First-principles data

free-standing wurtzite (P6_3mc) GaN(0001) slab with 10 cation layers, (2×2) surface cell of 35 Å², F⁻ added to the positive face and H⁺ to the negative face, 3 of each
functional: r2SCAN+rVV10
remark: not checked against measurements; sensitive to the arrangement of H; the k-mesh can miss a band edge
ionization energy at the positive polar face: 7.60 eV
ionization potential of the negatively polarized surface: 3.86 eV
electron affinity (positive polarization face): 5.59 eV
EA (negative polar face): 1.85 eV
calculated electronic band gap (counting any surface states): 2.00 eV

polar o-phase (Pca21) HfO2 (010) film with 6 layers of metal ions and vacuum on both sides, polar axis ∥ c, adsorbate-free
functional: r2SCAN+rVV10
remark: the same calculation in HSE06 missed its lab check; the k-mesh can miss a band edge
depth of the bulk valence band maximum below the average of the two surface vacuum levels: 7.85 eV

unsupported (010) nanosheet comprising 6 cationic layers of m-Hf0.5Zr0.5O2 (P21/c), clean slab, biaxial strain ε = +1.5%, Hf planes alternating with Zr planes
functional: r2SCAN+rVV10
remark: the same calculation in HSE06 missed its lab check; the k-mesh can miss a band edge
depth of the bulk valence band maximum below the average of the two surface vacuum levels: 8.11 eV

unsupported (101) nanosheet comprising 5 cationic layers of t-ZrO2 (P42/nmc), Miller indices referred to a 3.6 × 3.6 × 5.2 Å cell, under -3% biaxial strain, clean surfaces
functional: one-shot HSE06 on r2SCAN+rVV10 orbitals and geometries
remark: not checked against measurements; the k-mesh can miss a band edge
VBM depth below the mean vacuum level of the two faces: 8.20 eV
electron affinity averaged over both surfaces: 2.62 eV
calculated electronic band gap (counting any surface states): 5.58 eV

unsupported (100) nanosheet of 12 cation layers taken from cubic rock-salt MgO (Fm-3m), pristine surface
functional: r2SCAN+rVV10
remark: not checked against measurements; the k-mesh can miss a band edge
VBM depth below the mean vacuum level of the two faces: 5.46 eV
electron affinity averaged over both surfaces: 1.20 eV
calculated electronic band gap (counting any surface states): 4.26 eV

a free-standing (101) film of 6 cation layers cut from tetragonal (P42/nmc) HfO2, indexed on a 3.6 × 3.6 × 5.2 Å cell, bare, doped with 2 La for Hf and 1 O vacancy per 45 Å² cell, dopants in the second cation layer
functional: one-shot HSE06 on r2SCAN+rVV10 orbitals and geometries
remark: not checked against measurements; the doped film is only metastable; the k-mesh can miss a band edge
E_vac − E_VBM at the surface closest to the dopants: 6.53 eV
E_vac − E_VBM at the far surface: 7.90 eV
EA (surface nearest the dopants): 1.78 eV
electron affinity Eea of the film face away from the dopants: 3.15 eV
calculated electronic band gap (counting any surface states): 4.75 eV

a free-standing (0001) film of 12 cation layers cut from layered hexagonal (P63/mmc) AlN, indexed on a 3.3 × 3.3 × 4.1 Å cell, bare
functional: r2SCAN+rVV10
remark: the same calculation in HSE06 missed its lab check; the k-mesh can miss a band edge
depth of the bulk valence band maximum below the average of the two surface vacuum levels: 5.03 eV

polar o-phase (Pca21) HfO2 (100) film with 6 layers of metal ions and vacuum on both sides, polar axis along c, 1×2 supercell, clean surfaces, 2 Gd substituting for Hf in the outermost cation layer, 1 O vacancy, both per 51 Å² supercell
functional: r2SCAN+rVV10
remark: not checked against measurements; the doped film is only metastable; the k-mesh can miss a band edge; 4f levels left out
E_vac − E_VBM at the surface closest to the dopants: 6.68 eV
E_vac − E_VBM at the far surface: 7.67 eV
EA (surface nearest the dopants): 2.61 eV
electron affinity Eea of the film face away from the dopants: 3.60 eV
calculated electronic band gap (counting any surface states): 4.07 eV

isolated slab of 4 cation layers cleaved from bulk rutile TiO2 (P42/mnm) along the (110) plane, 2×1 cell, with 2 × (O replaced by 2 F) on each face per 38 Å² cell
functional: r2SCAN+rVV10
remark: the same calculation in HSE06 missed its lab check; the k-mesh can miss a band edge
depth of the bulk valence band maximum below the average of the two surface vacuum levels: 8.84 eV

a free-standing (-111) film of 6 cation layers cut from monoclinic (P21/c) ZrO2, bare, doped with 1 Al for Zr and 1 interstitial H per 44 Å² cell, dopants in the middle layers
functional: r2SCAN+rVV10
remark: not checked against measurements; the k-mesh can miss a band edge
ionization potential (IP) at the face with the higher vacuum level: 6.85 eV
ionisation potential referenced to the lower of the two faces' vacuum levels: 6.63 eV
depth of the conduction band minimum below the higher of the two surface vacuum levels: 3.01 eV
electron affinity of the surface with the lower vacuum level: 2.79 eV
calculated electronic band gap (counting any surface states): 3.84 eV

unsupported (-111) nanosheet comprising 6 cationic layers of m-HfO2 (P21/c), unpassivated, 44 Å² cell containing 2 In_Hf and 1 oxygen vacancy, dopants in the first cation layer at the surface
functional: one-shot HSE06 on r2SCAN+rVV10 orbitals and geometries
remark: not checked against measurements; the k-mesh can miss a band edge
E_vac − E_VBM at the surface closest to the dopants: 6.97 eV
E_vac − E_VBM at the far surface: 7.60 eV
EA (surface nearest the dopants): 3.05 eV
electron affinity Eea of the film face away from the dopants: 3.67 eV
calculated electronic band gap (counting any surface states): 3.92 eV